DFT results

Task: estimate the PBEsol result for diffusion of the Cu self-interstitial along the (101)[010] symmetric tilt grain boundary in θ-CuAl2 (remark: not checked against measurements; a lower structure of the clean boundary exists).
Answer: segregation energy from the same defect in bulk CuAl2 (negative if bound) -0.79 eV

Q: What does PBEsol on r²SCAN+rVV10 geometries give for a freestanding (100)-oriented HfO2 thin film 8 cation layers thick, cut from the ferroelectric orthorhombic Pca2_1 phase (polar axis c, with 2 H2O taken up on each face per 25 Å² cell) (remark: the same calculation in r2SCAN+rVV10 missed its lab check)?
A: The surface energy (mean of both faces, relative to the crystal and free H2O at 0 K) is -0.17 J/m2 and the energy change from the bare film (per H2O taken up, negative if favorable) is -1.429 eV.

Q: What does HSE06 give for a substitutional Re impurity at the Mo site in rhombohedral moly disulfide (with the pure elements as reservoirs) (remark: a hybrid suits this metal reservoir poorly; not checked against measurements)?
A: The formation energy with Fermi level in mid gap is 1.61 eV, the most stable charge with Fermi level in mid gap is 1 e, the formation energy with Fermi level at valence band top (charge +1) is 0.94 eV and the formation energy with Fermi level at valence band top (charge 0) is 1.93 eV.

Task: estimate the r²SCAN+rVV10//rev-vdW-DF2 result for C2 surface species on an WSi2(112) slab (tetragonal, Si-terminated) (remark: the same calculation in rev-vdW-DF2 missed its lab check).
Answer: formation energy (against CH4(g) and H2(g)) 4.40 eV

Q: What does LAK on r²SCAN geometries give for a Ga atom (bonded to 4 O; 3.20 Å from the defect) at interstitial H (charge -1; as H on metal; nearest metals Zn at 1.7 Å, Zn at 1.7 Å, Ga at 2.5 Å, Zn at 3.0 Å and Ga at 3.2 Å) in amorphous In-Ga-Zn oxide (In:Ga:Zn = 1:1:2) (remark: such values missed their lab check; a learned potential made the glass; usually not the lowest form at this charge)?
A: The quadrupole coupling C_Q of ⁷¹Ga is -11.8 MHz.

Q: What does rev-vdW-DF2 give for the reaction CH3C(CH)N* → CH3CCH* + N* on Co/Si-terminated CoSi(100) (remark: not checked against measurements)?
A: The reaction energy (each species adsorbed separately) is 0.76 eV.

Q: What does r²SCAN give for the 13 O atoms (those within 4 Å of the defect) at an O vacancy holding one H (charge +1; as H on metal; the missing O was bonded to 3 In and 1 Zn; nearest metals In at 2.1 Å, In at 2.3 Å, In at 2.4 Å, Zn at 2.4 Å and Zn at 3.0 Å) in amorphous InGaZnO4 (remark: not checked against measurements; a learned potential made the glass; without the cell's charged background, about 0.2 eV higher per unit of positive charge)?
A: The mean initial-state O 1s binding-energy shift (relative to the same atoms without the defect) is 0.21 eV.

Task: estimate the r²SCAN result for a substitutional Ag impurity at the Ti site in anatase titanium(IV) oxide (I41/amd, tetragonal) (remark: this charge state isn't settled).
Answer: Bader charge of the Ag atom (defect charge +3) 1.40 e

Q: What does ωB97M-V/SMD//B3LYP-D4 give for the first intermediate in the aqueous cleavage of the Si-O bond of Si(OH)2F-OSi(OH)3 (a cluster model of SiO2) by NH3 (3 further explicit waters, etchant at 1 mol/L, associative path; at this point: adduct)?
A: The Si-O Wiberg bond order (bond to the leaving group) is 0.66, the intrinsic atomic orbital charge on the central Si is 1.92 e, the intrinsic atomic orbital charge on the leaving O is -1.03 e and the Si-N Wiberg bond order (new bond) is 0.43.

Q: What does r²SCAN-D4/SMD//B3LYP-D4 give for the aqueous-phase reaction of H2O with Si(SiH3)2(OH)-SiH3 (Si cluster model) that breaks the Si-Si bond (2 further explicit waters, in pure water, direct path with no adduct) (remark: this method missed its lab check)?
A: The Gibbs energy of the reactant complex relative to the separated reactants (25 °C) is 8.1 kJ/mol, the Gibbs energy of the transition state relative to the separated reactants (Si-O forms, Si-Si breaks and 4 H transfers, 25 °C) is 111.7 kJ/mol and the Gibbs energy of the product complex relative to the separated reactants (25 °C) is -67.8 kJ/mol.

Task: estimate the optB88-vdW//rev-vdW-DF2 result for c-CH2CH2CH2CH2CH2 on NiAl(110) with mixed Al/Ni termination (remark: the same calculation in rev-vdW-DF2 missed its lab check).
Answer: adsorption energy (negative if bound) -0.48 eV and formation energy (against CH4(g) and H2(g)) 3.00 eV

Task: estimate the r²SCAN ΔSCF on HSE06 geometries result for a Si atom (bonded to 3 O at 1.62 to 1.66 Å and 1 Si at 2.50 Å; 1.5 Å from the defect's centre; 2.6 Å into the amorphous SiO2 from the interface) at an O vacancy (charge 0; 3.0 Å into the amorphous SiO2 from the interface) in a stack of bilayer of a-SiO2 on top of a-InGaZnO4 (remark: atoms' shifts narrowly missed their lab check; one small model of the interface; the frozen core made Si's shifts 12% too large in test molecules).
Answer: core-level Si 2p binding-energy shift (relative to the same atom without the defect) -0.78 eV